DFT results

A substitutional S impurity in diamond-cubic germanium (space group Fd-3m, no. 227) (at the experimental lattice parameters, charge state 0) was studied in DFT (r2SCAN), where its q_Bader(Ge) averaged over 3 atoms 2.4 Å from the defect center equals 0.26 e, its q_Bader(Ge) for one atom 2.7 Å from the defect center equals 0.01 e, its q_Bader(Ge) averaged over 3 atoms 3.7 Å from the defect center equals 0.02 e, its q_Bader(Ge) averaged over 3 atoms 4.0 Å from the defect center equals 0.00 e, its q_Bader(Ge) averaged over 3 atoms 4.3 Å from the defect center equals 0.01 e and its q_Bader(Ge) averaged over 3 atoms 4.4 Å from the defect center equals -0.01 e.